Simulation summary

Within HSE06 ΔSCF on r²SCAN+rVV10 geometries, a surface Al atom (bonded to F and 4 O, and to F of the adsorbate; 3.4 Å below the adsorbate-free surface's top heavy atom) beside reacted SiF4 (split into F3Si (on Al, F and O) and F (on Al)) on amorphous Al<sub>2</sub>O<sub>3</sub> bearing 7.2 fluorine atoms per square nanometer (surface concentration Γ = 0.90 nm⁻²) (remark: its lab check passed, but had no case like this; one small patch, and a learned potential made the glass; the surface is metastable, as it has a lower form; other products may be lower) is found to have an Al 2p3/2 BE shift from the substrate signal of 0.45 eV.